Computed values

## Li2CaZnF6 [R3]
r²SCAN results
average volume per atom: 11.1 Å3/atom

## ScPd2 [No. 12]
r²SCAN results
average volume per atom: 16.4 Å3/atom

## K3GaSe3 [No. 14]
r²SCAN+rVV10 results
average volume per atom: 30.3 Å3/atom

## Y2Mn3Ge5 [No. 72]
r²SCAN results
average volume per atom: 17.8 Å3/atom

## TaVW2 [No. 216]
r²SCAN results
average volume per atom: 15.7 Å3/atom

## Nb4VW3 [No. 47]
r²SCAN results
average volume per atom: 16.7 Å3/atom

## Sr3Pd3In [Cmcm]
r²SCAN results
average volume per atom: 26.5 Å3/atom

## La6P5F [No. 12]
r²SCAN+rVV10 results
average volume per atom: 26.2 Å3/atom

## Ca2AgCoF8 [No. 65]
r²SCAN+U results
average volume per atom: 14.5 Å3/atom

## CsEuMnO3 [Cmcm]
r²SCAN+U results
average volume per atom: 19.6 Å3/atom

## Ce3NdSm4N8 [No. 166]
r²SCAN results
average volume per atom: 16.3 Å3/atom

## TiRh3Ga2 [P4/mmm]
r²SCAN results
average volume per atom: 13.9 Å3/atom

## BaSrCaSeO6 [No. 216]
r²SCAN results
average volume per atom: 13.3 Å3/atom

## ScPoAt [No. 59]
r²SCAN+rVV10 results
average volume per atom: 36.1 Å3/atom

## LaTiNbO6 [No. 5]
r²SCAN results
average volume per atom: 13.2 Å3/atom

## WTeS [No. 216]
r²SCAN results
average volume per atom: 22.7 Å3/atom